Computed values

r2SCAN+U gives Bi2CoMnO6 (P21/c) a largest atomic moment of 2.76 μB, a magnetisation of 0.59 T and a lead of parallel spins over the best other order of 7 meV per magnetic atom.
DFT (r2SCAN) gives NaBe4N3 (P4/mmm, tetragonal) a density of 2.56 g/cm³, an energy above competing phases of 67 meV/atom and a cohesive energy of 4.80 eV/atom.